Calculated properties

With LDA (VWN), we obtain for Ag2Rh2Pt5 [Imm2, #44] (remark: doubtful: it includes the strain energy of another functional's geometry) an energy of mixing ΔE_mix (reference states: Rh4Pt5 and Ag4Pt5, both in space group I4/mmm) of 79.43 meV/atom.